RPBE on rescaled r²SCAN geometries run on MoN in Pnma, interstitial C, most stable site, C taken from diamond (remark: not checked against measurements; the defect's cell may have distorted, which slightly raises its energy) finished: solution energy E_sol excluding zero-point energy = 3.06 eV
PBEsol on rescaled r²SCAN geometries run on titanium carbide (TiC) in No. 225, helium interstitial (He_i), lowest-energy site, relative to He gas (remark: not checked against measurements) finished: solution energy E_sol excluding zero-point energy = 4.49 eV, zero-point-corrected dissolution energy (zero-point term from r²SCAN) = 4.56 eV
PBEsol on r²SCAN geometries run on W2C in P-31m, La on W's site, rich limits set by the pure elements or spontaneous vacancies, ignoring other compounds (remark: not checked against measurements) finished: solution energy of La under W-rich conditions, relative to bulk La = 3.15 eV, solution energy of La under C-rich conditions, relative to bulk La = 3.05 eV
DFT (r2SCAN) run on an extra Na atom in amorphous WSi2, relaxed from the largest voids, mean over sites (remark: not checked against measurements; a learned potential made the glass) finished: insertion energy relative to bulk Na = 0.83 eV
RPBE on r²SCAN geometries run on Pd interstitial in a-Ta40W35Si25, seeded in the largest open-volume sites and relaxed, site-averaged (remark: not checked against measurements; a learned potential made the glass; the glass settled further at some sites) finished: insertion energy relative to bulk Pd = 0.18 eV
PBEsol on r²SCAN geometries run on divanadium nitride (V2N) in No. 162, tin-on-nitrogen substitution (Sn_N), lowest of the nonequivalent sites, elemental-reference or zero-vacancy-energy bounds for the rich limits, equilibrium with other compounds disregarded (remark: not checked against measurements) finished: solution energy of Sn under V-rich conditions, relative to bulk Sn = 5.99 eV, solution energy of Sn under N-rich conditions, relative to bulk Sn = 9.37 eV
r²SCAN+rVV10 on r²SCAN geometries run on Ag_i in a-C:H with 36 at.% H, charge state +1, EF at midgap, averaged over the lowest-energy site of each cell (remark: not checked against measurements; the glass is a bond-switching model) finished: insertion energy relative to bulk Ag = 2.20 eV, solution energy relative to a free Ag atom = -0.97 eV
RPBE on rescaled r²SCAN geometries run on rhodium aluminide (RhAl) in No. 221, helium interstitial (He_i), lowest-energy site, relative to He gas (remark: not checked against measurements) finished: solution energy E_sol excluding zero-point energy = 5.40 eV, zero-point-corrected dissolution energy (zero-point term from r²SCAN) = 5.53 eV
DD-PBE0 on r²SCAN geometries run on Ir interstitial in a-Ga2O3, charge state +1, EF at midgap, averaged over the lowest-energy site of each cell (remark: not checked against measurements; a learned potential made the glass) finished: solution energy relative to a free Ir atom = -5.15 eV
PBEsol on rescaled r²SCAN geometries run on niobium trialuminide (NbAl3) in No. 139, V_Al–Cl complex, lowest-energy V_Al site, Cl coordination: 4 Nb + 8 Al, incl. E_f(V_Al), μ_Cl from HCl with H2 released, μ_Al from pure Al (remark: not checked against measurements) finished: solution energy E_sol excluding zero-point energy = 3.58 eV, zero-point-corrected dissolution energy (zero-point term from r²SCAN) = 3.56 eV
PBEsol on r²SCAN geometries run on Nb2N in P-31m, Pd on Nb's site (remark: not checked against measurements) finished: defect formation energy of dissolved Pd, chemical potentials fixed by bulk Pd and bulk Nb = 2.40 eV
PBEsol on r²SCAN geometries run on Mo-Al compound Mo3Al in No. 223, copper-on-aluminum substitution (Cu_Al) (remark: not checked against measurements) finished: defect formation energy of dissolved Cu, chemical potentials fixed by bulk Cu and bulk Al = 1.34 eV